DFT results

At the r²SCAN level, Cs2AgZn(SCN)5 (#31) shows a 5p-projected electron count per Cs site in the occupied bands of 6.0, a normalized first moment of the occupied Cs 5p projected density of states about the VBM of -7.78 eV, a 4d-projected electron count per Ag site in the occupied bands of 9.9, a normalized first moment of the occupied Ag 4d projected density of states about the VBM of -2.64 eV, a 3d-projected electron count per Zn site in the occupied bands of 9.9 and a normalized first moment of the occupied Zn 3d projected density of states about the VBM of -5.95 eV.

According to r2SCAN+rVV10, K2MnSnTe4 (I-42m) has a 3p-projected electron count per K site in the occupied bands of 6.0, a normalized first moment of the occupied K 3p projected density of states about the VBM of -13.87 eV, a 3d-projected electron count per Mn site in the occupied bands of 5.4, a normalized first moment of the occupied Mn 3d projected density of states about the VBM of -2.83 eV, a 5s-projected electron count per Sn site in the occupied bands of 1.4 and a normalized first moment of the occupied Sn 5s projected density of states about the VBM of -7.64 eV.

At the r2SCAN+rVV10 level, Na2ZnPo2 (Ibam) shows a 3d-projected electron count per Zn site in the occupied bands of 10, a normalized first moment of the occupied Zn 3d projected density of states about the VBM of -6.93 eV, a 6p-projected electron count per Po site in the occupied bands of 5.1 and a normalized first moment of the occupied Po 6p projected density of states about the VBM of -1.58 eV.

At the r²SCAN level, W2CoPt8 (#12) shows a 5d-projected electron count per W site in the occupied bands of 4.8, an EF-referenced center of mass of the occupied W 5d partial DOS of -3.54 eV, a 3d-projected electron count per Co site in the occupied bands of 7.6, an EF-referenced center of mass of the occupied Co 3d partial DOS of -2.63 eV, a 5d-projected electron count per Pt site in the occupied bands of 8.9 and an EF-referenced center of mass of the occupied Pt 5d partial DOS of -3.87 eV.

At the r2SCAN+rVV10 level, Cs2VTe3 (#63) shows a 5p-projected electron count per Te site in the occupied bands of 4.8 and a normalized first moment of the occupied Te 5p projected density of states about the VBM of -1.99 eV.

At the r²SCAN level, Ti5VMn6 (Immm) shows a 3d-projected electron count per Ti site in the occupied bands of 3.0, an EF-referenced center of mass of the occupied Ti 3d partial DOS of -1.79 eV, a 3d-projected electron count per V site in the occupied bands of 3.9, an EF-referenced center of mass of the occupied V 3d partial DOS of -1.96 eV, a 3d-projected electron count per Mn site in the occupied bands of 5.9 and an EF-referenced center of mass of the occupied Mn 3d partial DOS of -2.02 eV.

According to r²SCAN, Sc2Ir3Ga (#164) has a 4p-projected electron count per Ga site in the occupied bands of 2.4 and an EF-referenced center of mass of the occupied Ga 4p partial DOS of -4.32 eV.

At the r2SCAN+rVV10 level, C14H17ClO3S (#4) shows a 2p-projected electron count per C site in the occupied bands of 2.8, a normalized first moment of the occupied C 2p projected density of states about the VBM of -4.84 eV, a 1s-projected electron count per H site in the occupied bands of 0.7, a normalized first moment of the occupied H 1s projected density of states about the VBM of -5.38 eV, a 2p-projected electron count per O site in the occupied bands of 4.6 and a normalized first moment of the occupied O 2p projected density of states about the VBM of -3.98 eV.